1. monoclinic Al7ScN8 (space group No. 8), Au_Al center, ordered compound, not a random alloy, Wyckoff site 2a, 4 × N at d_avg = 1.91 Å: DD-RSH-CAM (remark: a further charge may be stable) lowest stable charge -2 e
2. hydrogen transfer to the surface (Si2H6* → SiH3SiH2* + H*) on tetragonal WSi2(112) with Si termination and an initial Si adatom density of 14.5 nm⁻², slab area 1.24 × 10⁻¹⁴ cm² per cell: rev-vdW-DF2 (remark: the surface itself rearranges; the layer rearranges into a lower form than its reference; the search may have missed a lower arrangement of the layer) Si-H distance in the transition state (breaking bond) 1.68 Å, magnitude of the transition state's imaginary frequency (rigid slab) 170 cm-1, net Bader charge on the adsorbate in the transition state -0.25 e, zero-point correction to the forward barrier -0.05 eV
3. In-Ga-Zn oxide (amorphous, 2:3:1 metal atomic ratio), In atom (with a share of the trapped electrons; neighbours O at 2.13, 2.23, 2.24, 2.31 and 2.60 Å; nearest metal Ga at 2.76 Å; 2.87 Å from the defect) at an O vacancy holding one H (charge -1; as H on metal; the missing O was bonded to 2 In, 1 Ga and 1 Zn; nearest metals In at 2.1 Å, Zn at 2.1 Å, Ga at 2.3 Å, In at 2.9 Å and Ga at 3.4 Å): HSE06 on r²SCAN geometries (remark: such values missed their lab check, which had only other elements; a learned potential made the glass; it may ionize in a larger cell; metals trap two of the electrons, and in HSE06 such forms are almost never as stable as charge +1) quadrupole coupling C_Q of ¹¹⁵In -182 MHz, field-gradient asymmetry η 0.30
4. amorphous Ga-Zn oxide (Ga:Zn = 1:1), Zn atom (bonded to 4 O at 1.89 to 2.03 Å), defect-free, quenched sample 3: HSE06 on r²SCAN geometries (remark: such values missed their lab check; a learned potential made the glass; the sign means little, as η is near 1) quadrupole coupling C_Q of ⁶⁷Zn -18.4 MHz
5. Cl/Si(100)-(2×1) (two Cl per dimer, one on each atom), one impact of a neutral 25 eV Xe atom, perpendicular incidence, target point 0.1 Å from the highest Si, line 0.75 Å from Cl lying 1.9 Å above the top and 0.10 Å from Si lying at the top, substrate at 0 K, depth zero at the host's highest atom and negative above it: r²SCAN molecular dynamics (remark: one trajectory, not a mean) kinetic energy of the slab (at 63.2 fs) 13.33 eV, kinetic energy of the slab (at 81.3 fs) 12.19 eV, kinetic energy of the slab (at 201.2 fs) 5.53 eV, kinetic energy of the slab (at 363.2 fs) 5.00 eV, kinetic energy of the slab (at 459.2 fs) 5.55 eV, kinetic energy of the slab (at 579.2 fs) 5.12 eV
6. a-HfO2 with F coverage of 6.7 nm⁻², surface Hf atom (bonded to 5 O and F, and to C of the adsorbate; 3.4 Å below the adsorbate-free surface's top heavy atom) beside intact adsorbed Ru(EtCp)2, surface coverage 0.84 nm⁻²: r²SCAN on r²SCAN+rVV10 geometries (remark: one small patch, and a learned potential made the glass; the surface is metastable, as it has a lower form; less sure, as electrons probably drifted into a level that the hole pulls down) Bader charge of Hf (with the core hole, counting its charge) 2.73 e
7. amorphous Ga-Zn oxide (Ga:Zn = 2:1), O atom (bonded to 2 Ga and 2 Zn; 2.42 Å from the defect) at interstitial H (charge -1; as H on metal; nearest metals Ga at 1.7 Å, Zn at 1.8 Å, Ga at 2.2 Å, Zn at 3.0 Å and Ga at 3.1 Å): HSE06 on r²SCAN geometries (remark: such values missed their lab check; a learned potential made the glass; usually not the lowest form at this charge) quadrupole coupling C_Q of ¹⁷O -2.99 MHz
8. hexagonal VN (space group No. 187), Os impurity, Δμ_i ≤ 0 and vacancy E_f ≥ 0 as the only bounds on the rich limits, no limits from other compounds: r²SCAN (remark: this method missed its lab check) equilibrium activation energy of diffusion by V vacancies, from its most stable site (V-rich) 6.95 eV, equilibrium activation energy of diffusion by V vacancies, from its most stable site (N-rich) 4.24 eV